compound	system	theory	remark	result
gas-phase protolysis transition state [Co(CH2CHCH2)(CO)3···(CH3)2NNH2]‡ leading to Co(CH3N(CH3)NH)(CO)3 + CH3CHCH2	singlet PES	ωB97X-D3(BJ)	-	distance between the H and C atoms of the bond being made 1.36 Å; H–C Mayer bond order (forming bond) 0.61
WZ AlN(0001) between (0001)-oriented ruthenium plates with no voltage across them	8 cation planes thick, hcp Ru strained to fit the film, abrupt single-domain model, with 1/3 H added for each outermost cation at its top interface, polarized away from the top interface	PBEsol with a finer k-mesh on r2SCAN+rVV10 geometries	the same calculation in HSE06 missed its lab check; sensitive to the k-mesh	electron barrier height for polarization directed away from the interface 2.60 eV; Φ$_{n}$ (P pointing toward the interface) 2.69 eV; hole barrier height for polarization directed away from the interface 1.62 eV; hole injection barrier at the electrode to which the polarization points 1.53 eV